formula	symmetry	system	theory	remark	result
Al2AsBi4Ga3	No. 44	-	DFT-HSE06	-	electronic DOS in a window of about ±0.2 eV centered on the Fermi energy 0.018 states/eV per atom
CsIn2KPb2	No. 99	-	DFT (LDA)	doubtful	electronic DOS in a window of about ±0.2 eV centered on the Fermi energy 0.171 states/eV per atom
Al2PtRh	No. 119	lattice parameters set to PtNiAl2 values	MS-PBEl	-	electronic DOS in a window of about ±0.2 eV centered on the Fermi energy 0.422 states/eV per atom; mean Fermi velocity ⟨v_F⟩ 5.775 10⁵ m/s
Ag2Al2Mg	No. 12	+3.6% equibiaxial strain in (001)	r2SCAN+SOC	-	electronic DOS in a window of about ±0.2 eV centered on the Fermi energy 0.225 states/eV per atom; avg. in-plane stress (+ = tension) 3.982 GPa